First-principles data

With r2SCAN, we obtain for a Zn atom (with a share of the trapped electrons; neighbours O at 1.94, 2.11 and 2.11 Å; nearest metal In at 2.57 Å; 3.01 Å from the defect) at interstitial H (charge -1; as a hydroxyl; nearest metals Ga at 2.4 Å, Zn at 2.5 Å, Ga at 2.7 Å, In at 2.9 Å and Zn at 3.0 Å) in low-density amorphous structure of InGaZnO<sub>4</sub> at 5.53 grams per cubic centimetre (remark: such values missed their lab check; a learned potential made the glass; metals trap two of the electrons, and in HSE06 such forms are almost never as stable as charge +1; includes a lasting rearrangement of the glass; the sign means little, as η is near 1) a quadrupole coupling C_Q of ⁶⁷Zn of -30.7 MHz and a field-gradient asymmetry η of 0.93. With CCSD(T)//ωB97X-D3(BJ), we obtain for the gas-phase dissociative electron attachment e⁻ + Mg(OH)(OEt) → Mg(OEt)⁻ + OH (remark: not checked against measurements) a thermochemical threshold energy at 0 K of 3.47 eV. With PBEsol, we obtain for a free-standing 0.56 nm diameter [111] nanowire of Co (Fm-3m) (14 atoms per repeat) a mean change in bond length on relaxing from the ideal cut of -3.6 % and a largest distance between nuclei across the wire of 4.8 Å. Calculations on surface-bound SiBr<sub>2</sub>N(CH<sub>3</sub>)<sub>2</sub> on silicon-terminated tetragonal MoSi<sub>2</sub>(112) with rev-vdW-DF2 yield a shortest bond from adsorbate N to surface Si of 1.95 Å, a shortest bond from adsorbate Si to surface Mo of 2.49 Å, a shortest bond from adsorbate Si to surface Si of 2.64 Å, a C-N bond length within the adsorbate of 1.49 Å, a N-Si bond length within the adsorbate of 1.93 Å and a longest Si-Br bond length within the adsorbate of 2.34 Å.